First-principles data

## Ti2Sb (I4/mmm)
r²SCAN results
largest on-site spin moment (sphere-integrated): 0.62 Bohr magnetons

## Li3PtO4 (P2/c)
r²SCAN results
largest on-site spin moment (sphere-integrated): 0.27 Bohr magnetons

## Cr3C2 (R-3c)
r²SCAN results
largest on-site spin moment (sphere-integrated): 1.76 Bohr magnetons
energy by which the best altermagnetic configuration is favored over the best non-altermagnetic one: -71 meV per magnetic atom

## Mn2Al4Si5O18 (Cccm)
r2SCAN+U results
largest on-site spin moment (sphere-integrated): 4.31 Bohr magnetons
energy by which the best altermagnetic configuration is favored over the best non-altermagnetic one: -0.1 meV per magnetic atom

## NaYMnBr6 (P-31c)
r2SCAN+U+rVV10 results
largest on-site spin moment (sphere-integrated): 4.56 Bohr magnetons

## pyrochlore Lu2Ru2O7
r²SCAN results
largest on-site spin moment (sphere-integrated): 1.18 Bohr magnetons

## KNaTcBr6 (P-31c)
r2SCAN+rVV10 results
largest on-site spin moment (sphere-integrated): 2.20 Bohr magnetons

## Cu3O2(BO3) (P21/c)
r²SCAN results
largest on-site spin moment (sphere-integrated): 0.74 Bohr magnetons
average spin splitting in the highest 1 eV of occupied states: 0.018 eV
average spin splitting within 1 eV above the conduction band minimum: 0.020 eV
energy by which the best altermagnetic configuration is favored over the best non-altermagnetic one: 0.9 meV per magnetic atom

## Rb4LaNp3O12 (C2/m)
r2SCAN+U results
largest on-site spin moment (sphere-integrated): 1.68 Bohr magnetons

## Sc6Co2Ag (Immm)
r²SCAN results
largest on-site spin moment (sphere-integrated): 0.64 Bohr magnetons

## BiCrS2 (P21/m)
r2SCAN+rVV10 results
largest on-site spin moment (sphere-integrated): 2.68 Bohr magnetons

## C2H6MnO6 (P21/c)
r2SCAN+U+rVV10 results
largest on-site spin moment (sphere-integrated): 4.28 Bohr magnetons
average spin splitting in the highest 1 eV of occupied states: 0.005 eV
average spin splitting within 1 eV above the conduction band minimum: 0.021 eV

## KOsONCl5 (P21/m)
r2SCAN+rVV10 results
largest on-site spin moment (sphere-integrated): 0.38 Bohr magnetons

## Co2(TeO3)F2 (Pnma)
r2SCAN+U results
largest on-site spin moment (sphere-integrated): 2.62 Bohr magnetons
average spin splitting in the highest 1 eV of occupied states: 0.014 eV
average spin splitting within 1 eV above the conduction band minimum: 0.012 eV
energy by which the best altermagnetic configuration is favored over the best non-altermagnetic one: 0.3 meV per magnetic atom

## Ba3Mn2V4O14F2 (C2/m)
r2SCAN+U results
largest on-site spin moment (sphere-integrated): 4.24 Bohr magnetons

## Sr3TiTa2O9 (C2/m)
r2SCAN+U results
largest on-site spin moment (sphere-integrated): 0.69 Bohr magnetons